DFT results

HfZr2TiO8 [C222], +3% biaxial strain in the (010) plane
functional: DFT-PBEsol
remark: doubtful
total (electronic + ionic) dielectric constant: 54.0

InF3 [R-3c], -1.5% biaxial strain in the (0001) plane
functional: DFT-PBEsol
total (electronic + ionic) dielectric constant: 6.6

Na9PTe3 [Pm-3m]
functional: DFT-PBEsol
remark: doubtful
total (electronic + ionic) dielectric constant: 13.7

alpha-UH₂O₄, +3% biaxial strain in the (100) plane, other dimensions held
functional: DFT-PBEsol
total (electronic + ionic) dielectric constant: 10.5

ZnCdMg₃SeTe₄ [Cm, #8]
functional: DFT-r2SCAN
total (electronic + ionic) dielectric constant: 8.7

GaAsO₃ [R3m, #160]
functional: DFT-PBEsol
total (electronic + ionic) dielectric constant: 10.0

β-CdUO₄
functional: DFT-r2SCAN
total (electronic + ionic) dielectric constant: 14.1

Mg₅PbSe₆ [C2/m, #12]
functional: DFT-PBEsol
total (electronic + ionic) dielectric constant: 24.9

BaCu2O2 [I41/amd]
functional: DFT-PBEsol
remark: doubtful
total (electronic + ionic) dielectric constant: 16.5

AlGaSc₂N₄ [I4̄, #82], +3% uniaxial strain along [110]
functional: DFT-PBEsol
total (electronic + ionic) dielectric constant: 12.0

B1 potassium bromide, -3% uniaxial strain along [111]
functional: DFT-PBEsol
total (electronic + ionic) dielectric constant: 5.2
measured: unstrained KBr (B1, Fm-3m): static permittivity = 4.9 (100 Hz to 10 GHz)

Zr₂N₂O [I4/mmm, #139], +3% biaxial strain in the (100) plane
functional: DFT-PBEsol
total (electronic + ionic) dielectric constant: 15.7

scheelite lutetium niobate [I4₁/a, #88]
functional: r2SCAN+D3(BJ)
total (electronic + ionic) dielectric constant: 21.0
measured: LuNbO4 (C2/c): static permittivity = 17.4 (ceramic, microwave frequency (GHz))

MgSrS₂ [Pmmn, #59]
functional: DFT-PBEsol
total (electronic + ionic) dielectric constant: 15.0

Sn₂Rb₂O₃ [R3̄m, #166]
functional: DFT-PBEsol
remark: doubtful
total (electronic + ionic) dielectric constant: 10.5

magnesium sulfide (MgS) [P6₃mc, #186], started as P63mc
functional: DFT-r2SCAN
total (electronic + ionic) dielectric constant: 6.3
measured: MgS (rock salt, Fm-3m): static permittivity = 11